Computed values

We ran HSE on Li2SnN2 (P-3m1) and found that its calculated band gap Eg is 3.18 eV.
We ran r2SCAN shifted to the HSE06 gap + spin-orbit coupling on Na3Y2ScTe6 (C2/m) and found that its calculated energy difference ΔE (absorption onset minus band gap) is 0.74 eV, its direct-transition absorption onset at α = 10 × 10⁴ cm⁻¹ is 2.53 eV, its α_direct at λ = 589 nm is 0.68 per μm and its η_max of an ideal 0.5 μm thick solar cell (direct transitions only) is 11.7 %.
We ran r²SCAN on BaSrPt8B2 (P6/mmm) and found that its real part of the dielectric function at 633 nm is -1.1 and its imaginary part of the dielectric function at 633 nm is 22.
We ran r2SCAN+rVV10 on C2O3F6 (P-1) and found that its energy above the hull (EAH) is 185 meV per atom, its cohesive energy Ec is 4.07 eV atom⁻¹ and its ρ_calc is 2.43 g/cm^3.
We ran r2SCAN shifted to the HSE06 gap on BaZnZr2N4 (Cmcm) and found that its refractive index na at 589 nm is 3.38, its real part of the refractive index for E ∥ b at 589 nm is 3.10 and its refractive index at 589 nm for light polarized along c is 2.93.
We ran r2SCAN+rVV10 on ordered SrI1.5Cl0.5 (C2/m) and found that its formation energy is -2.18 eV atom⁻¹.
When CrP4O12 (P-1) is calculated with r2SCAN+U shifted to the HSE06 gap, the n at 589 nm along the indicatrix axis 32° from the crystallographic c axis is 1.35, the principal refractive index at 589 nm (37° from a) is 1.51 and the RI (λ = 589 nm, close to the ac-plane normal) is 1.66.
We ran r²SCAN on Ba5Gd8Zn4O21 (I4/m) and found that its energy above the hull (EAH) is 0.0 meV per atom, its cohesive energy Ec is 5.92 eV atom⁻¹ and its ρ_calc is 7.58 g/cm^3.
When La8Ag2Ga (C2/m) is calculated with r²SCAN, the Im ε_inter at ħω = 3 eV is 9.0 and the Im ε_inter at ħω = 5 eV is 3.5.
We ran r2SCAN+rVV10 on Na2Ag2NpTe4 (C2/m) and found that its net magnetic moment μ is 0.00 μB/atom.
When AuIn (Cmcm) is calculated with r²SCAN, the Im ε_inter at ħω = 3 eV is 6.7 and the Im ε_inter at ħω = 5 eV is 3.4.
When YCo2Al10 (Cmcm) is calculated with r²SCAN, the modulus of rigidity is 76.6 GPa, the Young's modulus is 189 GPa, the Poisson coefficient is 0.23, the ρ_calc is 4.00 g/cm^3, the K is 117 GPa and the universal elastic anisotropy (AU) is 0.02.